Simulation summary

Crystal; Space group; Case; Theory; Remark; Result
Fe6 cluster on Mo(110); -; lowest-energy structure found, unreacted with the surface; r2SCAN+rVV10; this method missed its lab check; "binding energy per atom against isolated adatoms (positive if bound) 0.34 eV; energy to detach one atom as an isolated adatom 0.50 eV; energy per atom relative to the bulk metal 0.32 eV; binding energy per atom against free atoms (positive if bound) 4.57 eV; energy to split into adsorbed clusters of 4 and 2 atoms 0.61 eV; energy to split into adsorbed clusters of 3 and 3 atoms 0.61 eV"
Ge on 1L 1T-PtS2 (one adsorbed atom); -; -; r2SCAN+rVV10; the program warned about an electronic state; "distance to the nearest S atom (at the easiest hop's saddle) 2.42 Å; height above the clean surface's outermost atom (at the easiest hop's saddle) 1.72 Å; Bader charge (at the easiest hop's saddle) 0.69 e; magnitude of its Hirshfeld spin moment (at the easiest hop's saddle) 0.16 μB"
Ru; #194; foreign W atom on the (0001) crystal face, (01-19) vicinal, no reconstruction, average terrace width 10.5 Å, alternating A/B steps, first-layer W_Ru at the base of step B (close-packed, triangular microfacet), 1 W/8.1 Å of step; DFT (PBEsol); -; "height above the unrelaxed step edge -2.04 Å; offset from the unrelaxed step edge towards the lower terrace 0.82 Å; shortest W-Ru distance 2.56 Å"
alpha-Al2O3; R-3c; Ca on Al's site, charge 0, spin 1/2, about C1 symmetry, nucleus: Al with 6 O at 1.80 to 2.15 Å, 1.86 Å from the atom with the most spin; r2SCAN on HSE06 geometries; -; "quadrupole coupling eQVzz/h of ²⁷Al -6.47 MHz; net spin on the atom (in its Voronoi cell) -0.005 electrons"
Q³ α-cristobalite SiO2(101) surface (4.9 SiOH nm⁻²); -; band of the Si-O stretch of OH bonded to Hf and Si (one mode per cell) at the reacting site after the step Ta-O-H* + HfCl4 → Ta-O-HfCl3* + HCl (earlier: TaCl5 binds at O-H and loses Cl as HCl, then H2O replaces the grafted group's Cl with OH, releasing HCl (four times)), cell area 1.6 nm²; rev-vdW-DF2; "not checked against measurements; the product may have lower forms"; infrared intensity (per cell, field normal to the surface) 42 km/mol
the gas-phase dissociative ionization e⁻ + NbO(OH)(OiPr)2 → NbO(OH)(OiPr)⁺ + OiPr + 2 e⁻; -; -; r2SCAN-D4//ωB97X-D3(BJ); not checked against measurements; thermochemical threshold energy at 0 K 11.72 eV
amorphous HfO2 with 6.7 OH per nm²; -; "surface O atom (bonded to 2 Hf, and to Si of the adsorbate; 1.3 Å below the adsorbate-free surface's top heavy atom) beside intact adsorbed SiMeCl3, coverage 0.84 per nm²"; PBEsol ΔSCF on r2SCAN+rVV10 geometries; "its lab check passed, but had no case like this; one small patch, and a learned potential made the glass; at best metastable, as a reacted form is lower; a bond of the surface opens"; "core-level O 1s binding energy (from the vacuum level of the adsorbate-free surface, calibrated to one measured line) 535.91 eV; core-level O 1s binding-energy shift (relative to the substrate's own line) 1.40 eV"
hydroxylated hexagonal La2O3(0001) with a surface OH concentration of 10.0 × 10¹⁴ cm⁻²; -; "surface O atom (bonded to 3 La, and to Mo of the adsorbate; 0.3 Å below the adsorbate-free surface's top heavy atom) beside intact adsorbed MoF6, adsorbed at an areal density of 0.83/nm²"; PBEsol ΔSCF on r2SCAN+rVV10 geometries; "its lab check passed, but had no case like this; one of several forms of this termination; the surface is metastable, as it has a lower form; a bond of the surface opens; a little less sure, as it converged slowly"; core-level O 1s binding energy (from the vacuum level of the adsorbate-free surface, calibrated to one measured line) 535.24 eV
amorphous indium-zinc oxide (2:1 In:Zn); -; "O atom (bonded to 3 In and 1 Zn; 2.27 Å from the defect) at interstitial H (charge +1; as a hydroxyl; nearest metals Zn at 2.4 Å, In at 2.6 Å, Zn at 2.8 Å, In at 2.9 Å and In at 2.9 Å)"; r2SCAN meta-GGA; "not checked against measurements; a learned potential made the glass; without the cell's charged background, about 0.2 eV higher per unit of positive charge; with the core hole its sign may differ"; "initial-state O 1s binding-energy shift (relative to its element's mean in the defect-free film) -0.07 eV; initial-state O 1s binding-energy shift (relative to the same atom without the defect) 0.16 eV"
ZnSe; F-43m; in tension along [110], other stresses relaxed; HSE06 on r2SCAN geometries; on a coarse k-mesh that may miss the band edges; band gap (at r2SCAN's highest stress) 1.61 eV
W; #223; vacancy-mediated Pd diffusion, substituting for W, as a complex with a vacant W site; r2SCAN meta-GGA; not checked against measurements; "migration barrier (in all three dimensions) 3.35 eV; top of the highest hop in which the guest moves (above the lowest guest-vacancy pair) 2.51 eV; solute-vacancy binding energy (positive if they attract) 0.35 eV"
dissociation of [Ru(C2H3O2)2(H2O)4]⁺ into [Ru(C2H3O2)2(OH)(H2O)3] and H⁺ in aqueous solution; -; ligand, in any protonation state: acetate; PBE0-D3(BJ)/SMD//B3LYP-D4 with 12 explicit outer waters; "the same calculation in ωB97M-V/SMD missed its lab check; the method's mean absolute error on like measurements is 2.2 log units"; pKa at 25 °C 2.6
Sb_6/ML-MoSe2 (ML = monolayer); -; lowest-energy structure found, unreacted with the surface; rev-vdW-DF2; the same calculation in r2SCAN+rVV10 missed its lab check; "binding energy per atom against isolated adatoms (positive if bound) 2.20 eV; energy to detach one atom as an isolated adatom 2.65 eV; binding energy per atom against free atoms (positive if bound) 2.52 eV; energy to split into adsorbed clusters of 4 and 2 atoms 1.18 eV; energy to split into adsorbed clusters of 3 and 3 atoms 2.40 eV"
MgO; Fm-3m; Li on Mg's site, charge +1, spin 1, about Cs symmetry, nucleus: O with 5 Mg at 2.07 to 2.11 Å and 1 Li at 2.09 Å, 2.97 Å from the atom with the most spin; PBEsol on HSE06 geometries; HSE06, which gave the structure, may spread the hole too far; "isotropic ¹⁷O hyperfine coupling a -1.06 MHz; axial ¹⁷O hyperfine coupling b (A∥ = a + 2b) -2.84 MHz; quadrupole coupling eQVzz/h of ¹⁷O -0.67 MHz; net spin on the atom (in its Voronoi cell) 0.082 electrons"
unmodified (-111) face of monoclinic-phase ZrO2; -; "etch step *OH + *OH → *O + H2O(g) (H2O forming from OH and a neighbouring OH; once the site has reacted with 2 HF), 1.33 nm² surface cell"; rev-vdW-DF2//r2SCAN+rVV10; "not checked against measurements; a better way to the gas may need less; the initial surface may have a lower form"; overall barrier (largest rise from any state to a later one, desorption included) 2.57 eV
Sc-doped rocksalt ZnO with Sc on 8.33% of cation sites and charge-compensating cation vacancies on 4.17%; -; 0 GPa, Zn42Sc4O48 quasirandom supercell, single configuration; DFT (PBEsol); -; lattice constant a 4.276 Å
dissociation of adsorbed H2O into adsorbed OH and H on Ir(111) with 1.9 preadsorbed Cp ligands per nm²; -; surface cell area 1.61 nm²; harmonic transition-state theory on r2SCAN+rVV10//rev-vdW-DF2; "the same calculation in rev-vdW-DF2 missed its lab check on clean surfaces' barriers; the layer has a lower arrangement that the search missed; counts from the reactant's rearranged layer; the top may be too high, as its layer is in a higher form than the reactant's"; "log10 of the backward rate constant in s⁻¹ (300 °C, per site at unit coverages) 5.4; log10 of the reaction probability per collision from the gas (300 °C, if the layer doesn't block it) -4.4"
thermal ALD of CuAl on Al/Cu-terminated η2-CuAl(001) (axes b < c < a) from Cu(hfac)(vtms), then Al(CH3)2Cl, then H2; -; doses: 10 Pa for 2 s then 100 Pa for 10 s then 100 Pa for 10 s, with 5 s purges, hfac: hexafluoroacetylacetonate, vtms: vinyltrimethylsilane, SiC5H12; a mean-field microkinetic model on RPBE//rev-vdW-DF2 (worse than guessing on published processes); "this model missed its lab check; the precursor already loosens a ligand as it lands; the model has no sink for the precursor's carbon, so any that stays limits growth; saturation is unsure, as dense layers rebuild the surface; no growth of CuAl, with solid Al2O3 favoured; that may be false, as this functional puts deposition too far uphill"; "net Al growth per cycle (100 °C) 0.00 atoms/nm²; net Cu growth per cycle (100 °C) 0.00 atoms/nm²; net Al growth per cycle (200 °C) 0.00 atoms/nm²; net Cu growth per cycle (200 °C) 0.00 atoms/nm²"
AlCo; #221; diffusion of interstitial Ar, Ar surrounded by 3 Co and 2 Al at the rate-determining saddle point for three-dimensional diffusion; r2SCAN meta-GGA; run without spin, though r2SCAN would give the crystal moments; "Bader charge of Ar -0.66 e; Bader volume of Ar 12.7 Å³"
Si(100)-(2×1), with one F on each dimer atom; -; etch step (*Si)2(*SiF)Si• + SF4(g) → (*Si)2(*SiF)SiF + SF3(g) (the dangling bond taking F from SF4), 1.18 nm² cell; rev-vdW-DF2//r2SCAN+rVV10; "r2SCAN+rVV10 missed its lab check on barriers; semilocal DFT tends to lower or remove radicals' barriers"; "activation barrier (from the adsorbed state) 0.23 eV; transition-state energy (relative to the separated reactants) -0.17 eV; reverse barrier (from an intermediate) 1.80 eV"
TiO2(001) (anatase, hydroxylated, terminal OH at 4.7 nm⁻²); -; P atom (bonded to 3 O and C) of intact adsorbed BuPO3H2, adsorbed at an areal density of 0.78/nm²; HSE06 ΔSCF on r2SCAN+rVV10 geometries; "its lab check passed, but had no case like this; the real surface's full reconstruction is left out"; core-level P 2p3/2 binding energy (from the vacuum level of the adsorbate-free surface, calibrated to one measured line) 139.32 eV
Zn2SnO4 (P4122) with 12.5% of the Sn sites occupied by Zr (1.5×10²¹ cm⁻³); -; without spin-orbit coupling, periodic arrangement of neutral dopant atoms, undoped bulk r2SCAN cell dimensions; r2SCAN meta-GGA; not checked against measurements; "calculated band gap of the undoped host 2.006 eV; calculated gap between the doped cell's filled and empty bands (at the sampled k-points) 2.168 eV"
neodymium-doped HfO2 in the polar Pca2_1 phase, Nd on 6.25% of cation sites with compensating V_O on 1.56% of O sites; -; (111) film, +2% biaxial strain, Hf30Nd2O63 SQS cell, homogeneous polarization switching with polar and spacer layers interchanged; r2SCAN+rVV10; not checked against measurements; "energy of the reversed state relative to the start, with the dopants left in place 15.2 meV per formula unit; spontaneous polarization (half the charge switched along c) 40.6 μC/cm²; spontaneous polarization (normal to the film) 23.1 μC/cm²"
Ti(CH3)Cl3* → Ti(CH3)Cl2* + Cl* on Si-terminated C54-TiSi2(111) with 17.6 Ti/nm² preadsorbed; -; surface cell area 1.36 nm²; rev-vdW-DF2; the program warned about an electronic state; "Ti-Cl distance in the transition state (breaking bond) 3.44 Å; magnitude of the transition state's imaginary frequency (rigid slab) 79 cm-1; net Bader charge on the adsorbate in the transition state -2.07 e; zero-point correction to the forward barrier -0.02 eV"
4H-CSi; #186; C-Mg pair (C_{i}–Mg_{Si}), 4H polytype, charge -1, spin 1/2, on the quasi-cubic site of Si, about Cs symmetry, nucleus: Si with 5 C at 1.85 to 1.95 Å, 1.95 Å from the atom with the most spin; PBEsol on HSE06 geometries; -; net spin on the atom (in its Voronoi cell) 0.057 electrons
CH3Cl* → CH3* + Cl* on θ-CuAl2(101) (Al/Cu-terminated); -; -; RPBE//rev-vdW-DF2; -; "activation barrier from the adsorbed reactant 0.82 eV; energy of the transition state relative to the gas-phase reactant 0.91 eV"
gaseous BCl2(NMe2); -; name: dichloro(dimethylamino)borane; binary-encounter-Bethe (BEB) theory on G0W0 levels//ωB97X-D3(BJ); not checked against measurements; "total electron-impact ionization cross section at 10 eV 0.00635 Å²; total electron-impact ionization cross section at 12 eV 0.355 Å²; total electron-impact ionization cross section at 15 eV 1.99 Å²; total electron-impact ionization cross section at 20 eV 5.77 Å²; total electron-impact ionization cross section at 30 eV 11.2 Å²; total electron-impact ionization cross section at 50 eV 15.7 Å²"
bare tetragonal SrTiO3(001), TiO2-ended; -; ordered monolayer of the amine C12H27N (R-NH2 → RNH2*, R = dodecyl), grafting density 3.3 molecules/nm², 1 per simulation cell; rev-vdW-DF2; this kind of calculation missed its lab check; monolayer thickness (from the uncoated surface's top atom to the molecules', not counting H) 10.8 Å
RhAl; Pm-3m; Cu migration by the vacancy mechanism, on Al's site, paired with a vacancy of Al, rich limits set by the pure elements or spontaneous vacancies, ignoring other compounds; PBEsol on r2SCAN geometries; "the same calculation in r2SCAN missed its lab check; diffusion in real samples may be far faster"; "activation energy of diffusion with equilibrium vacancies (Rh-rich) 2.57 eV; activation energy of diffusion with equilibrium vacancies (Al-rich) 4.51 eV"
bare (0001)-oriented cobalt surface; -; "N atom (in C2H6N; bonded to 2 C, and to 2 Co of the surface) of the adsorbed product of the step Ti(NMe2)4 → Ti(NMe2)3* + NMe2*, adsorbed at an areal density of 1.19/nm²"; RPBE ΔSCF on r2SCAN+rVV10 geometries; "its lab check passed, but had no case like this; the product may have lower forms"; core-level N 1s binding energy (from the Fermi level, calibrated to one measured line) 398.06 eV
aqueous [Pd(C2O4)2]²⁻; -; "square planar, singlet, ligand bound by 4 carboxyl O; ligand, in any protonation state: oxalate"; ωB97M-V/SMD//B3LYP-D4 with no outer waters; -; "HOMO energy -9.502 eV; LUMO energy (may be a diffuse state) 0.309 eV; continuum solvation energy -690.8 kJ/mol; dipole moment (about the center of mass) 0.00 D"
β-N4Si3; -; Ti-Si pair (TiSi–SiN), charge +3, spin 1, on the N site with 3 Si at a mean 1.74 Å, about Cs symmetry, nucleus: Si with 4 N at 1.67 to 1.88 Å and 1 Si at 2.50 Å, 2.95 Å from the atom with the most spin; DD-PBE0 on HSE06 geometries; -; net spin on the atom (in its Voronoi cell) 0.003 electrons